Simulation summary

We ran r2SCAN+rVV10 on the reaction Si-CH3 + H2S → Si-SH + CH4 of one molecule with one Si-CH3 bond in amorphous hydrogenated silicon carbide (a-SiC:H) containing 42 at.% hydrogen (Si$_{40}$C$_{44}$H$_{60}$ model) (typical-bond average, N = 3) (remark: this method missed its lab check on reaction energies; the glass is a bond-switching model) and found that its reaction energy (from the free gas and the empty glass, with the by-product removed to the gas, negative if favourable) is -0.87 eV. When the etch step *MoOCl + *Cl → MoOCl2(g) (the Mo is an adatom, and takes Cl from the terrace) on Mo(110) with a terrace Cl coverage of 0.9 nm⁻² (lateral cell area of 1.12 nm²) is calculated with RPBE//r2SCAN+rVV10 (remark: not checked against measurements), the reaction energy (to the adsorbed product in its lowest form found) is 0.50 eV. When the reaction Ta-N + HBr → Ta-Br + H-N of one molecule with one Ta-N bond in non-crystalline Ta$_{3}$N$_{5}$ (attack at the Ta of one TaN5 unit, on a typical 2.04 Å bond whose leaving N is shared by 4 Ta at 97°, 98° and 140° to it) is calculated with r2SCAN+rVV10 (remark: this method missed its lab check on reaction energies; a learned potential made the glass; other bonds change too; the search is unsure in glasses with a metal; the molecule splits at another bond first; the attacked bond doesn't fully break), the reaction energy (from the free gas and the empty glass, negative if favourable) is 2.41 eV. We ran optB88-vdW//rev-vdW-DF2 on Co(CH$_{2}$CHCH$_{2}$)(CO)$_{3}$* + O* → Co(CO)$_{3}$* + CH$_{2}$CHCH$_{2}$O* on Co(0001) (remark: this method puts whole depositions too far uphill; a ligand is bound by another atom than usual) and found that its reaction energy (each species adsorbed separately) is 0.29 eV. When the elementary step SiFI3* → SiI3* + F* on the Si-terminated (210) surface of HfSi (cell with b < c < a) is calculated with r2SCAN+rVV10//rev-vdW-DF2 (remark: not checked against measurements; an adsorbate has partly split), the reaction energy (each species adsorbed separately) is -0.54 eV. We ran rev-vdW-DF2//r2SCAN+rVV10 on the etch step (*Ge)(*GeF)GeF2 + Br(g) → (*Ge)GeBrF2 + *GeF• (Br• breaking the Ge-Ge chain bond; once the site has reacted with 1 F2) on (110) surface of germanium with one F atop every top-layer Ge atom (lateral cell area of 1.36 nm²) (remark: not checked against measurements; without the halogen atom's spin-orbit coupling) and found that its reaction energy (from the separated reactants to the product) is -1.52 eV. We ran RPBE//rev-vdW-DF2 on the reaction Al(C$_{2}$H$_{5}$)$_{2}$(CH$_{3}$O)* → Al(C$_{2}$H$_{5}$)(CH$_{3}$O)* + C$_{2}$H$_{5}$* on Al-terminated D0₂₃-ZrAl$_{3}$(110) (remark: this method puts whole depositions too far uphill) and found that its reaction energy (each species adsorbed separately) is -0.36 eV. We ran rev-vdW-DF2 on CH$_{3}$CH$_{2}$CH$_{2}$CH(ads) → CH$_{3}$CH$_{2}$CH$_{2}$C(ads) + H(ads) on CoSi$_{2}$(110) with mixed Co/Si termination (remark: not checked against measurements) and found that its reaction energy (each species adsorbed separately) is 0.42 eV. When *CH$_{2}$CH(CH$_{2}$)O → *CH$_{2}$CH(CH)O + *H over Pt(111) is calculated with RPBE//rev-vdW-DF2 (remark: not checked against measurements), the reaction energy (each species adsorbed separately) is 0.68 eV. We ran rev-vdW-DF2 on the fragmentation of surface-bound SiH$_{3}$CH$_{3}$ into CH$_{3}$ and SiH$_{3}$ adsorbates on Si-terminated NiSi$_{2}$(111) after preadsorption of 9.5 × 10¹⁴ Cl atoms/cm² (simulation cell of 1.15 nm² in the surface plane) (remark: not checked against measurements; the surface itself rearranges; the layer rearranges into a higher form than its reference, and a lower one may exist) and found that its reaction energy (each species adsorbed separately) is 1.07 eV. We ran rev-vdW-DF2 on the loss of one O atom from adsorbed HCOOH to the Rh(111) surface, leaving CHOH* and O*, at a fluorine precoverage of 9.9 atoms per nm² (simulation cell of 1.01 nm² in the surface plane) (remark: not checked against measurements) and found that its reaction energy (each species adsorbed separately) is 0.92 eV. We ran r2SCAN+rVV10 on the reaction Si-O + CH3OH → Si-OCH3 + H-O of one molecule with one Si-O bond in a-SiO$_{2}$ with OH:Si = 1:6 (Si$_{36}$O$_{75}$H$_{6}$ cell) (one bond selected for low E$_{product}$, r = 1.61 Å, θ(Si–O–Si) = 141°, nearest neighbors of attacked Si: 4 O, of leaving O: 2 Si) (remark: this method missed its lab check on reaction energies; the glass is a bond-switching model) and found that its reaction energy (from the free gas and the empty glass, negative if favourable) is -0.73 eV.